Compound, Case, Theory, Remark, Result
adsorbed HCOOH on Me-amd-precovered (2.4 nm⁻²) Ru(10-15), "1.69 nm² cell, Me-amd: N,N'-dimethylacetamidinate", rev-vdW-DF2, this method missed its lab check on clean surfaces, adsorption energy ΔE_ads (exothermic negative) -0.79 eV
Zn(C2H5)(acac) surface species on the (111) facet of Pt, acac: acetylacetonate, RPBE//rev-vdW-DF2, "the same calculation in rev-vdW-DF2 missed its lab check; a bond is so stretched that an adsorbate may be little more than its pieces; a pose with a barely broken bond is lower; some starts fell apart, so it may be short-lived", "adsorption energy ΔE_ads (exothermic negative) 0.00 eV; reaction energy to form it from solid zinc and gaseous CH4, H2O and H2 7.79 eV"
NH3 on the Rh(111) surface at a hexafluoroacetylacetonate precoverage of 1.3 nm⁻², "1.57 nm² cell, hfac: hexafluoroacetylacetonate", RPBE//rev-vdW-DF2, the same calculation in rev-vdW-DF2 missed its lab check on clean surfaces, adsorption energy ΔE_ads (exothermic negative) -0.99 eV
"MoO2Cl2 adsorbed on F-terminated Si(111), with one F on each top Si atom", "molecular adsorption, coverage 0.87 nm⁻²", rev-vdW-DF2//r²SCAN+rVV10, not checked against measurements; an idealized termination, adsorbate binding energy Eb (more negative = stronger binding) -0.33 eV
chd adsorbed on Mo(110) precovered with 3.6 N(CH3)2 per nm², "1.12 nm² cell, chd: 1,3-cyclohexadiene", rev-vdW-DF2, "this method missed its lab check on clean surfaces; the layer rearranges into a higher form than its reference, and a lower one may exist", adsorption energy ΔE_ads (exothermic negative) -1.18 eV; change in adsorption energy relative to the clean surface (positive = weaker binding) 1.49 eV
"AlMe2(OiPr) adsorbed on fluorinated rutile SnO2(110), with 4.7 terminal F and 4.7 bridging F per nm²", "molecular adsorption, coverage 0.78 nm⁻²", RPBE-D3//r²SCAN+rVV10, "not checked against measurements; the gap nearly closes, so it's sensitive to the cell and method; depends on the slab's thickness; counts from the monomer, though the vapour can be largely dimers; at best metastable, as a reacted form is lower in r2SCAN+rVV10", adsorbate binding energy Eb (more negative = stronger binding) -1.34 eV
"SiMe3(NMe2) adsorbed on fluorinated anatase TiO2(001), with 4.7 terminal F per nm²", "molecular adsorption, coverage 0.78 nm⁻²", ωB97M-V//r²SCAN+rVV10, not checked against measurements; the real surface's reconstruction is left out, adsorbate binding energy Eb (more negative = stronger binding) -1.39 eV
Al(CH3)ClI on aluminum-terminated D0₂₃-structured ZrAl3(110), -, rev-vdW-DF2, "this method missed its lab check; some starts fell apart, so it may be short-lived", "adsorption energy ΔE_ads (exothermic negative) -2.02 eV; formation energy E_f with respect to solid aluminum and gaseous CH4, HCl, HI and H2 -3.42 eV"
OH adsorbed on bare Nb(110), "coverage 0.81 per nm², intact", vdW-DF2, the same calculation in r2SCAN+rVV10 missed its lab check, adsorbate binding energy Eb (more negative = stronger binding) -4.73 eV
(CH3)2NNH2(ads) on Co(0001), -, RPBE//rev-vdW-DF2, the same calculation in rev-vdW-DF2 missed its lab check, "adsorption energy ΔE_ads (exothermic negative) -0.09 eV; ΔE_form with CH4, NH3 and H2 gases as the energy reference 3.82 eV"
"Ta(NtBu)(NEt2)3 adsorbed on fluorinated bixbyite In2O3(111), with 3.4 bridging F per nm²", "coverage 0.56 per nm², intact", rev-vdW-DF2//r²SCAN+rVV10, not checked against measurements; a bond of the surface opens, adsorbate binding energy Eb (more negative = stronger binding) -1.16 eV
SiH4 adsorbed on Si-terminated tetragonal WSi2(112) precovered with 14.5 O per nm², 1.24 nm² cell, optB88-vdW//rev-vdW-DF2, the same calculation in rev-vdW-DF2 missed its lab check on clean surfaces; the surface itself rearranges; the layer has a lower arrangement that the search missed; may include a further rebuilding of the surface, adsorption energy ΔE_ads (exothermic negative) -0.43 eV